DFT results

Formula & Case & Functional & Remark & Result \\
\hline
reaction Me-amd* → CH3NC(CH3)NCH2* + H* on Ni(111) & Me-amd: N,N'-dimethylacetamidinate & harmonic transition-state theory on optB88-vdW//rev-vdW-DF2 & the same calculation in rev-vdW-DF2 missed its lab check on barriers & log10(k$_{f}$/s⁻¹) at 200 °C 7.6; log10(k$_{f}$/s⁻¹) at 300 °C 8.6; log10(k$_{f}$/s⁻¹) at 400 °C 9.3; base-10 logarithm of the per-site reverse rate constant in s⁻¹ at 300 °C and unit coverages 6.6 \\
Mo(CO)6* dissociation to Mo(CO)5* + CO* on CO-precovered Mo(110) (4.6 CO nm⁻²) & simulation cell of 1.75 nm² in the surface plane & harmonic transition-state theory on r2SCAN+rVV10//rev-vdW-DF2 & the same calculation in rev-vdW-DF2 missed its lab check on clean surfaces' barriers; the barrier may be too high, as the path starts above the reactants' lowest state; may be too fast, as any rise to the separated fragments isn't counted & log10(k$_{f}$/s⁻¹) at 200 °C 8.3; log10(k$_{f}$/s⁻¹) at 300 °C 9.1; log10(k$_{f}$/s⁻¹) at 400 °C 9.6; log10(s$_{r}$) at 300 °C, with s$_{r}$ the reactive sticking coefficient without blocking by the layer 0.0 \\
step NH$_{3}$* + F* → NH$_{2}$* + HF* on the Ni-terminated δ-Ni$_{2}$Si(100) surface (axis setting b < a < c) & - & harmonic transition-state theory on r2SCAN+rVV10//rev-vdW-DF2 & the same calculation in rev-vdW-DF2 missed its lab check on barriers & log10 of the forward rate constant in site⁻¹ s⁻¹ at 200 °C and unit coverages 1.6; log10 of the forward rate constant in site⁻¹ s⁻¹ at 300 °C and unit coverages 3.5; log10 of the forward rate constant in site⁻¹ s⁻¹ at 400 °C and unit coverages 4.9; base-10 logarithm of the per-site reverse rate constant in s⁻¹ at 300 °C and unit coverages 11.6 \\
reaction Mo((CH3)3CN)2(CH3NCH2)(N(CH3)2)* → Mo((CH3)3CN)2(N(CH3)2)* + CH3NCH2* on Si-terminated hexagonal MoSi2(10-11) & - & harmonic transition-state theory on optB88-vdW//rev-vdW-DF2 & the same calculation in rev-vdW-DF2 missed its lab check on barriers; only an estimate, as no saddle converged & log10(k$_{f}$/s⁻¹) at 200 °C 5.1; log10(k$_{f}$/s⁻¹) at 300 °C 6.6; log10(k$_{f}$/s⁻¹) at 400 °C 7.6; base-10 logarithm of the per-site reverse rate constant in s⁻¹ at 300 °C and unit coverages -4.2 \\
AlH$_{3}$F* + WOF$_{3}$* → WHOF$_{3}$* + AlH$_{2}$F* on W(110) & - & harmonic transition-state theory on rev-vdW-DF2 & this method missed its lab check on barriers; the saddle is only one stage's, and another may be higher; DFT didn't follow the whole path & log10 of the forward rate constant in site⁻¹ s⁻¹ at 200 °C and unit coverages -0.5; log10 of the forward rate constant in site⁻¹ s⁻¹ at 300 °C and unit coverages 1.9; log10 of the forward rate constant in site⁻¹ s⁻¹ at 400 °C and unit coverages 3.6; base-10 logarithm of the per-site reverse rate constant in s⁻¹ at 300 °C and unit coverages 7.8 \\
dissociation of adsorbed RhF$_{4}$ into adsorbed RhF$_{3}$ and F on Rh(111) & - & harmonic transition-state theory on RPBE//rev-vdW-DF2 & - & log10(k$_{f}$/s⁻¹) at 200 °C 8.6; log10(k$_{f}$/s⁻¹) at 300 °C 9.5; log10(k$_{f}$/s⁻¹) at 400 °C 10.1; base-10 logarithm of the per-site reverse rate constant in s⁻¹ at 300 °C and unit coverages 8.7 \\
reaction Co(tmeda)Cl* → CoCl* + tmeda* on Si-terminated CoSi2(111) & tmeda: tetramethylethylenediamine & harmonic transition-state theory on r2SCAN+rVV10//rev-vdW-DF2 & the same calculation in rev-vdW-DF2 missed its lab check on barriers; only an estimate, as no saddle converged & log10(k$_{f}$/s⁻¹) at 200 °C 9.0; log10(k$_{f}$/s⁻¹) at 300 °C 9.7; log10(k$_{f}$/s⁻¹) at 400 °C 10.1; base-10 logarithm of the per-site reverse rate constant in s⁻¹ at 300 °C and unit coverages 8.3 \\
surface reaction HI* + Cl* → HCl* + I* on the Ru(0001) surface & - & harmonic transition-state theory on rev-vdW-DF2 & this method missed its lab check on barriers; a lower minimum lies just before the saddle & log10 of the forward rate constant in site⁻¹ s⁻¹ at 200 °C and unit coverages 12.5; log10 of the forward rate constant in site⁻¹ s⁻¹ at 300 °C and unit coverages 12.5; log10 of the forward rate constant in site⁻¹ s⁻¹ at 400 °C and unit coverages 12.5 \\
AlH(CH$_{3}$)$_{2}$* + TiBr$_{4}$* -> AlH(CH$_{3}$)$_{2}$Br* + TiBr$_{3}$* on γ-TiAl(110) with Al termination & - & harmonic transition-state theory on rev-vdW-DF2 & this method missed its lab check on barriers; the barrier may be too low, as DFT didn't follow the whole path & log10 of the forward rate constant in site⁻¹ s⁻¹ at 200 °C and unit coverages -2.1; log10 of the forward rate constant in site⁻¹ s⁻¹ at 300 °C and unit coverages 0.5; log10 of the forward rate constant in site⁻¹ s⁻¹ at 400 °C and unit coverages 2.3 \\
elementary step *SiH$_{2}$ → *SiH + *H over Sc/Si-terminated ScSi(010) (lattice parameters ordered c < a < b) & - & harmonic transition-state theory on optB88-vdW//rev-vdW-DF2 & the same calculation in rev-vdW-DF2 missed its lab check on barriers; the program warned about an electronic state; the barrier may be too low, as DFT didn't follow the whole path & log10(k$_{f}$/s⁻¹) at 200 °C 11.1; log10(k$_{f}$/s⁻¹) at 300 °C 11.4; log10(k$_{f}$/s⁻¹) at 400 °C 11.7; base-10 logarithm of the per-site reverse rate constant in s⁻¹ at 300 °C and unit coverages 6.9 \\
*SiBr$_{2}$Cl → *SiBrCl + *Br on Mo$_{3}$Si(110) (Si-terminated) & - & harmonic transition-state theory on r2SCAN+rVV10//rev-vdW-DF2 & the same calculation in rev-vdW-DF2 missed its lab check on barriers & log10(k$_{f}$/s⁻¹) at 200 °C 10.3; log10(k$_{f}$/s⁻¹) at 300 °C 10.7; log10(k$_{f}$/s⁻¹) at 400 °C 11.0; base-10 logarithm of the per-site reverse rate constant in s⁻¹ at 300 °C and unit coverages 10.6 \\
surface reaction SiN(CH$_{3}$)$_{2}$_ads → N(CH$_{3}$)$_{2}$_ads + Si_ads on NiSi(111) terminated by both Ni and Si atoms & - & harmonic transition-state theory on RPBE//rev-vdW-DF2 & - & log10(k$_{f}$/s⁻¹) at 200 °C 10.2; log10(k$_{f}$/s⁻¹) at 300 °C 10.8; log10(k$_{f}$/s⁻¹) at 400 °C 11.2; base-10 logarithm of the per-site reverse rate constant in s⁻¹ at 300 °C and unit coverages 4.8 \\
C$_{2}$H$_{6}$* → C$_{2}$H$_{5}$* + H* on the Si-terminated tetragonal WSi$_{2}$(112) surface & - & harmonic transition-state theory on rev-vdW-DF2 & this method missed its lab check on barriers & log10(k$_{f}$/s⁻¹) at 200 °C -1.2; log10(k$_{f}$/s⁻¹) at 300 °C 1.0; log10(k$_{f}$/s⁻¹) at 400 °C 2.5; base-10 logarithm of the per-site reverse rate constant in s⁻¹ at 300 °C and unit coverages -5.6; common logarithm of the reaction probability per molecule striking the surface from the gas at 300 °C -11.0 \\
the reaction CH2N* → CH2* + N* on Si/Ti-terminated C54-TiSi2(131) (axes a < b < c) & - & harmonic transition-state theory on rev-vdW-DF2 & this method missed its lab check on barriers & log10(k$_{f}$/s⁻¹) at 200 °C -1.2; log10(k$_{f}$/s⁻¹) at 300 °C 1.3; log10(k$_{f}$/s⁻¹) at 400 °C 3.0; base-10 logarithm of the per-site reverse rate constant in s⁻¹ at 300 °C and unit coverages -4.3 \\
the reaction SiH2N(C(CH3)(NCH(CH3)2))(CH(CH3)2)* → SiHN(C(CH3)(NCH(CH3)2))(CH(CH3)2)* + H* on Si-terminated NiSi2(111) & - & harmonic transition-state theory on optB88-vdW//rev-vdW-DF2 & the same calculation in rev-vdW-DF2 missed its lab check on barriers & log10(k$_{f}$/s⁻¹) at 200 °C 6.1; log10(k$_{f}$/s⁻¹) at 300 °C 7.4; log10(k$_{f}$/s⁻¹) at 400 °C 8.3; base-10 logarithm of the per-site reverse rate constant in s⁻¹ at 300 °C and unit coverages 7.7 \\
reaction Ir(acac)2* + H* → Ir(acac)* + Hacac* on Al/Ir-terminated IrAl(110) & Hacac: acetylacetone (enol), acac: acetylacetonate & harmonic transition-state theory on optB88-vdW//rev-vdW-DF2 & the same calculation in rev-vdW-DF2 missed its lab check on barriers; the barrier may be far too high, as the path may not begin at the reactant's lowest pose; DFT didn't follow the whole path & log10 of the forward rate constant in site⁻¹ s⁻¹ at 200 °C and unit coverages -11.3; log10 of the forward rate constant in site⁻¹ s⁻¹ at 300 °C and unit coverages -6.9; log10 of the forward rate constant in site⁻¹ s⁻¹ at 400 °C and unit coverages -3.9; base-10 logarithm of the per-site reverse rate constant in s⁻¹ at 300 °C and unit coverages -4.0 \\
the reaction CH3CH2CH2CH* → CH3CH2CH2C* + H* on Si-terminated ZrSi2(021) (axes c < a < b) & - & harmonic transition-state theory on RPBE//rev-vdW-DF2 & - & log10(k$_{f}$/s⁻¹) at 200 °C 5.3; log10(k$_{f}$/s⁻¹) at 300 °C 6.7; log10(k$_{f}$/s⁻¹) at 400 °C 7.6; base-10 logarithm of the per-site reverse rate constant in s⁻¹ at 300 °C and unit coverages 3.4 \\
surface reaction COOH_ads → CO_ads + OH_ads at the Al/Ni-terminated (110) surface of NiAl & - & harmonic transition-state theory on r2SCAN+rVV10//rev-vdW-DF2 & the same calculation in rev-vdW-DF2 missed its lab check on barriers & log10(k$_{f}$/s⁻¹) at 200 °C 7.4; log10(k$_{f}$/s⁻¹) at 300 °C 8.4; log10(k$_{f}$/s⁻¹) at 400 °C 9.1; base-10 logarithm of the per-site reverse rate constant in s⁻¹ at 300 °C and unit coverages 0.7 \\
the reaction Sc(MeCp)* + H* → Sc* + MeCpH* on Al/Sc-terminated Al3Sc(111) & MeCpH: 1-methylcyclopentadiene & harmonic transition-state theory on optB88-vdW//rev-vdW-DF2 & the same calculation in rev-vdW-DF2 missed its lab check on barriers; only an estimate, as no saddle converged & log10 of the forward rate constant in site⁻¹ s⁻¹ at 200 °C and unit coverages -17.6; log10 of the forward rate constant in site⁻¹ s⁻¹ at 300 °C and unit coverages -12.5; log10 of the forward rate constant in site⁻¹ s⁻¹ at 400 °C and unit coverages -8.9; base-10 logarithm of the per-site reverse rate constant in s⁻¹ at 300 °C and unit coverages 7.9 \\
surface reaction HCHO_ads → HCO_ads + H_ads on HfN(100), Hf/N termination & - & harmonic transition-state theory on rev-vdW-DF2 & this method missed its lab check on barriers; the program warned about an electronic state & log10(k$_{f}$/s⁻¹) at 200 °C 3.2; log10(k$_{f}$/s⁻¹) at 300 °C 4.9; log10(k$_{f}$/s⁻¹) at 400 °C 6.1; base-10 logarithm of the per-site reverse rate constant in s⁻¹ at 300 °C and unit coverages 8.7; common logarithm of the reaction probability per molecule striking the surface from the gas at 300 °C 0.0 \\
Al(CH3)2Cl* + RuCl4* → Al(CH3)2Cl2* + RuCl3* step on the (100) surface of RuAl with Al termination & - & harmonic transition-state theory on RPBE//rev-vdW-DF2 & close to its periodic image, so may depend on the cell's size; further bonds break past the saddle & log10 of the forward rate constant in site⁻¹ s⁻¹ at 200 °C and unit coverages -0.1; log10 of the forward rate constant in site⁻¹ s⁻¹ at 300 °C and unit coverages 2.1; log10 of the forward rate constant in site⁻¹ s⁻¹ at 400 °C and unit coverages 3.5 \\
dissociation of adsorbed HCOOH into adsorbed CHOH and O on Ir(211) & - & harmonic transition-state theory on r2SCAN+rVV10//rev-vdW-DF2 & the same calculation in rev-vdW-DF2 missed its lab check on barriers & log10(k$_{f}$/s⁻¹) at 200 °C 4.8; log10(k$_{f}$/s⁻¹) at 300 °C 6.0; log10(k$_{f}$/s⁻¹) at 400 °C 6.8; base-10 logarithm of the per-site reverse rate constant in s⁻¹ at 300 °C and unit coverages 0.4; common logarithm of the reaction probability per molecule striking the surface from the gas at 300 °C 0.0 \\
*CHCC → *CH + *C2 on the Si-terminated (10$\bar{1}$2) facet of TaSi$_{2}$ & - & harmonic transition-state theory on RPBE//rev-vdW-DF2 & the surface itself rearranges & log10(k$_{f}$/s⁻¹) at 200 °C -2.0; log10(k$_{f}$/s⁻¹) at 300 °C 0.6; log10(k$_{f}$/s⁻¹) at 400 °C 2.5 \\
the reaction Ti(CH3CH(CH3)O)2* → Ti(CH3CH(CH3)O)* + CH3CH(CH3)O* on N/Ti-terminated TiN(100) & - & harmonic transition-state theory on optB88-vdW//rev-vdW-DF2 & the same calculation in rev-vdW-DF2 missed its lab check on barriers & log10(k$_{f}$/s⁻¹) at 200 °C -9.5; log10(k$_{f}$/s⁻¹) at 300 °C -5.6; log10(k$_{f}$/s⁻¹) at 400 °C -2.9; base-10 logarithm of the per-site reverse rate constant in s⁻¹ at 300 °C and unit coverages 10.0 \\